First-principles data

Crystal & System & Functional & Remark & Binding energy (positive if bound) relative to interstitial H 4.7 Å into the monoclinic HfO2 (Fermi level at the VBM of monoclinic HfO2) [eV] & Binding energy (positive if bound) relative to interstitial H 4.7 Å into the monoclinic HfO2 (Fermi level at mid-gap of monoclinic HfO2) [eV] \\
\hline
an O vacancy with added H near the interface of monoclinic HfO2(001) on amorphous SiO2 & 0.7 Å into the monoclinic HfO2 from interface 1 & r2SCAN & one site in one model; the defect moves or rebonds away from this site; the passivant doesn't stay bonded at the defect; includes a wider rearrangement of the stack; its depth differs with its charge; not checked against measurements & 0.46 & 0.46 \\